TASK run on vacant O site near the junction of HfO2 with the (001) surface of Si, amorphous HfO2 side, 0.3 Å from Si/HfO2 interface 1 at the upper Si(001) face, site with 1 Hf and 2 Si as bonded neighbors (remark: one site in one model; one charge is only metastable; a lower structure may be missing; the same calculation in HSE06 missed its lab check) finished: ε(+2/+1) − E_VBM, Si = -0.20 eV
RPBE//rev-vdW-DF2 run on Cl loss from adsorbed Al(CH3)2Cl to give Al(CH3)2* and Cl* on Al/Ni-terminated NiAl(110) with 12.8 atoms/nm² of predeposited Al, in-plane cell area 0.94 nm² (remark: further bonds break past the saddle) finished: activation energy (Ea) relative to the adsorbed reactant state = 0.30 eV, saddle-point energy with respect to the gaseous reactant = -0.19 eV, coverage-induced shift of the transition-state energy from its clean-surface value, both relative to the gas phase = -0.24 eV
r²SCAN run on low-density amorphous InGaZnO4 (4.75 g/cm³), O atom (bonded to 1 In, 1 Ga and 1 Zn at 1.83 to 2.08 Å), defect-free quenched configuration #1 (remark: such values missed their lab check; a learned potential made the glass) finished: ¹⁷O quadrupolar coupling constant C_Q = 4.44 MHz, electric field gradient asymmetry parameter = 0.49
rev-vdW-DF2 run on cyclo[C(CH2CH3)(O)CCCHCHCH]* → CH3CH2C(O)CCCHCHCH* on Mo(321) (remark: this method missed its lab check) finished: activation energy (Ea) relative to the adsorbed reactant state = 0.40 eV
PBEsol + Boltzmann transport with a constant relaxation time run on CuYSb2 (P4/nmm), crystal structure from r2SCAN (remark: the same calculation in r2SCAN missed its lab check on Hall coefficients for a constant mean free path; the mean Hall coefficient's sign depends on the scattering that is assumed; so anisotropic that a polycrystal's value can lie far from the mean) finished: 295 K ordinary Hall coeff. (low field, B along a, − for electrons, + for holes) = -4.58 ×10⁻¹⁰ m³/C, normal Hall coefficient at 295 K in a weak magnetic field parallel to c (negative for n-type conduction) = 0.868 ×10⁻¹⁰ m³/C, direction-averaged initial slope dρ_H/dB of the ordinary Hall resistivity at 295 K (negative if electron-like) = -2.77 ×10⁻¹⁰ m³/C
DD-r²SCAN run on wurtzite AlN, N-on-Al antisite (N(Al)), overall spin moment 1 μB when the defect charge is -3, 0 μB when it is -4, metastable arrangement when it is -3 (remark: an unsure charge correction; one vibration describes it poorly; such values missed their lab check) finished: S (q = -3, from the q = -4 geometry) = 33, ħω_eff, charge state q = -3, along the -3/-4 configuration coordinate = 47 meV, S (q = -4, from the q = -3 geometry) = 22, ħω_eff, charge state q = -4, along the -3/-4 configuration coordinate = 51 meV, luminescence band width at 0 K for capture of a hole by the defect with charge -4 = 0.45 eV
r²SCAN ΔSCF on r²SCAN+rVV10 geometries run on (101) surface of α-cristobalite SiO2 with a single-silanol density of 4.9 nm⁻², C atom (in C8H21HfN2O; bonded to 2 H, N and C; one of 4 alike) of the adsorbed product of the step O-Hf(NEt2)3* + H2O → O-Hf(NEt2)2(OH)* + HNEt2 (earlier: Hf(NEt2)4 binds at O-H and loses NEt2 as HNEt2), areal coverage of 0.61 per square nanometer (remark: its lab check passed, but had no case like this; the product may have lower forms) finished: C 1s binding energy (referenced to the vacuum level of the adsorbate-free surface, calibrated to one measured line) = 290.54 eV
rev-vdW-DF2//r²SCAN+rVV10 run on amorphous Al2O3 with 7.2 OH per 100 Å² of surface, reaction [C6H5N]H* + MoCp2H2 → [C6H5N]MoH(C5H5)2* + H2 (MoCp2H2 = bis(cyclopentadienyl)dihydridomolybdenum) at a full inhibitor layer of aniline (bound by aniline + OH* → C6H6N* + H2O; 4.5 per nm²), A = 1.11 nm² per cell (remark: not checked against measurements; from a constrained structure, not a true saddle; one patch of a glass that a learned potential made; the slab has a lower form) finished: transition-state energy referenced to the reactants at infinite separation = 5.94 eV, ETS − EIS, with the adsorbed state as initial state (IS) = 6.38 eV
ωB97M-V without VV10//ωB97X-D3(BJ) run on gaseous BMeEt, name: ethyl(methyl)boron finished: permanent dipole moment = 1.11 D
transition-state theory on HSE06-D3(BJ)//r²SCAN+rVV10 run on clean Ge(111)-2×2 adatom surface, reaction SiH3CH3(g) → SiH2CH3* + H* (dissociative adsorption; SiH2CH3 goes to the Ge rest atom and H to the Ge adatom) at an adatom and the nearest rest atom (bare Ge and bare Ge), A = 1.66 nm² per surface cell (remark: r2SCAN+rVV10 missed its lab check on barriers; a lower path may exist) finished: log10 of the rate in s⁻¹ per unoccupied site for gas-phase reactant at 1 Torr crossing the barrier at 300 °C = -2.0, log10 of the rate in s⁻¹ per unoccupied site for gas-phase reactant at 1 Torr crossing the barrier at 400 °C = -1.5, log10 of the rate in s⁻¹ per unoccupied site for gas-phase reactant at 1 Torr crossing the barrier at 500 °C = -1.1, base-10 logarithm of the rate constant (s⁻¹) at 300 °C, with the adsorbed state as the initial state = 4.7, base-10 logarithm of the rate constant (s⁻¹) at 400 °C, with the adsorbed state as the initial state = 5.6, base-10 logarithm of the rate constant (s⁻¹) at 500 °C, with the adsorbed state as the initial state = 6.3
r²SCAN+rVV10 run on β-Si3N4(0001) with mixed OH/NH termination (6.0 and 6.0 groups per nm², respectively), full inhibitor layer of butanal (bound by butanal + H* → C4H9O*), grafting density 6.0 molecules/nm², 1.50 nm² simulation cell (remark: the slab has a lower form; this layer may not form) finished: diameter of the largest gap after removing the most weakly bound molecule = 2.1 angstrom, fractional surface coverage by the molecules' van der Waals spheres = 1, diameter of the largest opening between the molecules = 0.3 angstrom, mean z_top of the molecules above the surface = 5.5 angstrom
PBEsol run on RuSi (Pm-3m), Ru–vacancy pair on the Si sublattice (remark: the same calculation in r2SCAN missed its lab check on diffusion in compounds) finished: E_f,eff (300 °C, stoichiometric composition) = 5.00 eV